Cu3SnO4 (space group C2/m) / r2SCAN+U+rVV10 / magnetization M 0.0 Bohr magnetons per atom
Fe8Pd9Pt9 (space group P4/m) / DFT (r2SCAN) / calculated band gap 0.0 eV
SmGdCrNiSi4 (space group Pmmn) / DFT (r2SCAN) / bulk elastic modulus 112 GPa
Li2Bi4Se7 (space group R-3m) / r2SCAN+D4 / bulk elastic modulus 29 GPa
molybdenum monoxide (MoO) (space group R-3m) / DFT (r2SCAN) / mean atomic volume 13 Å^3/atom
AgIn2O2(OH)4 (space group P-1) / r2SCAN+rVV10 / mean atomic volume 10 Å^3/atom
LiMn2Pt2Ga (space group Pmmm) / DFT (r2SCAN) / calculated band gap 0.0 eV
Ni2MnFeH2Te2O12 (space group P21) / r2SCAN+U / calculated band gap 1.1 eV
Ba2HfSe4 (space group Cmce), spin-paired calculation / DFT (r2SCAN) / mean atomic volume 31 Å^3/atom
Ba2Sr2Mn2TaSbO11F (space group I41) / hybrid DFT (HSE06) / average altermagnetic splitting ⟨ΔE⟩ from HSE06 0.319 eV
ScTiPt2 (space group Pmm2) / DFT (r2SCAN) / crystallographic density Dx 11.64 g/cm^3 / E_hull (compound itself excluded from the hull) 13 meV per atom / energy of cohesion 6.18 eV/atom / Fermi-level density of states 0.39 per eV per atom
Mg4Hf4V3N11 (space group C2/m) / DFT (r2SCAN) / G 168 GPa / modulus of elasticity in tension 400 GPa
Al2CrS4 (space group Fd-3m) / DFT (r2SCAN) / mean atomic volume 18 Å^3/atom
A-type yttrium oxide (space group P-3m1) / r2SCANh / calculated direct band gap 6.03 eV / calculated band-gap energy (incl. SOC) 5.54 eV / crystallographic density Dx 5.57 g/cm^3 / E_hull (compound itself excluded from the hull) 57 meV per atom [expt.: Y2O3 (Ia-3): band gap 5.6 eV (approximate), density 5.01 g/cm³ (theoretical density); Y2O3 (cubic, Ia-3): band gap 5.6 eV]
BaTaO3 (space group Pm-3m), (221) surface / DFT (PBEsol) / specific surface energy 1.4 J/m2
Ba2PF (space group Pbca) / DFT (r2SCAN) / magnetization M 0.0 Bohr magnetons per atom